Calculated properties

* tetragonal CsTlO2 (space group P41212, No. 92): r²SCAN+rVV10 energy of formation -1.14 eV per atom
* Y2FeIr3 (space group P63/mmc): r²SCAN energy of formation -0.74 eV per atom